Computed values

Calculations on Ba-doped polar orthorhombic Hf0.5Zr0.5O2 (Pca2₁) with Ba on 6.25% of cation sites and charge-compensating vacancies on 3.12% of O sites (σ = 0, Hf15Zr15Ba2O62 SQS (one configuration), lowest path found for P reversal of 32 f.u., no constraint on the path) with r2SCAN+rVV10 (remark: not checked against measurements; the path passes a structure below both polar states) yield a switching barrier of 22.2 meV per formula unit.
With r2SCAN+rVV10, we obtain for Zn/Nb co-substituted wurtzite GaN with cation-site fractions of 16.7% Zn and 8.33% Nb (σ = 0, Ga36Zn8Nb4N48 SQS (one configuration), lowest path found for P reversal of 48 f.u., no constraint on the path) (remark: not checked against measurements) a switching barrier of 108.0 meV per formula unit.
Calculations on wurtzite AlN co-doped with Be on 2.08% of cation sites and O on 2.08% of anion sites (σ = 0, Al47BeN47O SQS (one configuration), lowest path found for P reversal of 48 f.u., no constraint on the path) with r2SCAN+rVV10 (remark: not checked against measurements) yield a switching barrier of 91.1 meV per formula unit.
Calculations on ZrO2 in the polar orthorhombic Pca2_1 phase ((001) orientation, 0% biaxial strain, uniform P reversal, +P → tetragonal → -P) with r2SCAN (remark: not checked against measurements) yield a switching barrier of 42.4 meV per formula unit and a spontaneous polarization (half the charge switched along c) of 51.7 μC/cm².
With r2SCAN+rVV10, we obtain for wurtzite-type GaN with scandium substituted on 33.3% of the cation sites ((0001) layer, -2% biaxial strain, one quasi-random Ga32Sc16N48 structure, lowest polarization-inversion path found with no constraint on the path, 48 formula units) (remark: not checked against measurements) a switching barrier of 93.1 meV per formula unit.
Calculations on wurtzite AlN with Zn on 25% of the cation sites and Ti on 25% of the cation sites (stress-free, one quasi-random Al24Zn12Ti12N48 cell, uniform polarization reversal through the layered hexagonal structure) with PBEsol (remark: not checked against measurements) yield a switching barrier of 89.3 meV per formula unit, an energy of the reversed state relative to the start, with the dopants left in place of 6.0 meV per formula unit and a spontaneous polarization (half the charge switched along c) of 124.3 μC/cm².
Calculations on polar orthorhombic (Pca21) Hf0.5Zr0.5O2 with Ca on 3.12% of the cation sites and compensating vacancies on 1.56% of the O sites ((111) film at 0% biaxial strain, one quasi-random Zr16Hf15CaO63 cell, lowest unconstrained path found for polarization reversal in 32 formula units) with r2SCAN (remark: not checked against measurements) yield a switching barrier of 44.6 meV per formula unit.
Calculations on polar Pca2₁ HfO2 with cation-site Gd and anion-site F fractions of 3.12% and 1.56% respectively (σ = 0, Hf31GdO63F SQS (one configuration), lowest path found for P reversal of 32 f.u., no constraint on the path) with HSE06 on r2SCAN+rVV10 geometries (remark: not checked against measurements) yield a switching barrier of 67.8 meV per formula unit.
Calculations on Ba-doped polar orthorhombic HfO2 (Pca2₁) with Ba on 3.12% of cation sites and charge-compensating vacancies on 1.56% of O sites ((111) film, +1% biaxial strain, Hf31BaO63 SQS cell, homogeneous polarization switching via Pbcm with O crossing the cation planes) with r2SCAN+rVV10 (remark: not checked against measurements) yield a switching barrier of 164.0 meV per formula unit, an energy of the reversed state relative to the start, with the dopants left in place of 1.6 meV per formula unit, a spontaneous polarization (half the charge switched along c) of 66.4 μC/cm² and a spontaneous polarization (normal to the film) of 38.2 μC/cm².
Calculations on Pca2₁ Hf0.5Zr0.5O2 with Y on 12.5% and Ta on 12.5% of the cation sites (σ = 0, Hf12Zr12Y4Ta4O64 SQS (one configuration), lowest path found for P reversal of 32 f.u., no constraint on the path) with LDA (remark: not checked against measurements) yield a switching barrier of 30.6 meV per formula unit.
Calculations on Pca2₁ ZrO2 with Ca on 3.12% and Ta on 6.25% of the cation sites (σ = 0, Zr29Ta2CaO64 SQS (one configuration), lowest path found for P reversal of 32 f.u., no constraint on the path) with r2SCAN+rVV10 (remark: not checked against measurements) yield a switching barrier of 34.6 meV per formula unit.
With r2SCAN+rVV10, we obtain for Ca-doped polar orthorhombic HfO2 (Pca2₁) with Ca on 3.12% of cation sites and charge-compensating vacancies on 1.56% of O sites (film orientation (111), biaxial strain 0%, one Hf31CaO63 SQS, switching path: uniform, via tetragonal) (remark: not checked against measurements) a switching barrier of 66.8 meV per formula unit, an energy of the reversed state relative to the start, with the dopants left in place of 17.3 meV per formula unit, a spontaneous polarization (half the charge switched along c) of 49.4 μC/cm² and a spontaneous polarization (normal to the film) of 28.8 μC/cm².